Simulation summary

Ge2SSe3 (C2), +2.4% biaxial strain in the (001) plane by r²SCAN -> longest Se–neighbour distance in the first coordination sphere 2.379 angstrom, strain perpendicular to the (001) plane -2.288 %
AgInPt3O8 (R3m) by PW91 -> E_f -0.68 eV atom⁻¹
B₃AlN₂Sb₂ (P3m1) by GGA-PBEsol -> DOS near E_F (about ±0.2 eV) 0.204 states/eV per atom
VW₇N₈ (P3m1) by SevenNet-0 (machine-learned potential) -> lowest Γ-point phonon frequency excluding acoustic modes (imaginary reported as negative) 38.50 1/cm